Calculated properties

Within DFT (r2SCAN), SnMoO$_{4}$ [Cmmm] is found to have an unsigned on-site spin magnetic moment (Mo, w/ SOC) of 1.15 Bohr magnetons and a net spin moment with SOC of 2.00 μB per formula unit. ScMgIr [P-62m] was studied in DFT (r2SCAN), where its volume equals 18 Å^3/atom. Sc$_{2}$Ni$_{2}$Sn [Cmmm] was studied in DFT (r2SCAN), where its Sc 3d partial density of states at the Fermi level per eV per Sc atom equals 0.61, its Ni 3d partial density of states at the Fermi level per eV per Ni atom equals 0.38, its Sn 5s partial density of states at the Fermi level per eV per Sn atom equals 0.041 and its Sn 5p partial density of states at the Fermi level per eV per Sn atom equals 0.47. Y$_{12}$Zn$_{6}$Sn [Im$\bar{3}$] was studied in DFT (r2SCAN), where its per-atom electron population of the occupied Sn(5p) states equals 3.4 and its occupied Sn 5p band center relative to the Fermi level equals -2.43 eV. Within DFT (r2SCAN), PdPtSb [Pnma] is found to have a L* of 76, a colour parameter a* of 0.00, a b* (CIELAB color) of 4 and a CIELAB chroma C* of 4. Within r2SCAN+rVV10, Tl$_{2}$ScSbTe$_{4}$ [P2/m] is found to have a K/G of 1.72, a longitudinal sound velocity of 3.11 km/s, a shear wave velocity of 1.78 km/s, a mean sound velocity v$_{m}$ of 1.98 km/s, a Debye temperature θ$_{D}$ of 185 K and a κ$_{L}$,min of 0.37 W/m-K. Within DFT (r2SCAN), Ca$_{2}$Ni$_{4}$ZnGe$_{3}$ [P$\bar{4}$m2] is found to have an absorption cross section per particle volume (C$_{abs}$/V) for a small sphere immersed in water, 400 to 700 nm of 28 μm²/μm³ and an absorption cross section per particle volume (C$_{abs}$/V) for a small sphere immersed in water, 700 to 1350 nm of 5.8 μm²/μm³. BaZnIn$_{4}$ [Cmcm] was studied in DFT (r2SCAN), where its Ba 5d partial density of states at the Fermi level per eV per Ba atom equals 0.41, its Zn 3d partial density of states at the Fermi level per eV per Zn atom equals 0.009, its In 5s partial density of states at the Fermi level per eV per In atom equals 0.10 and its In 5p partial density of states at the Fermi level per eV per In atom equals 0.32.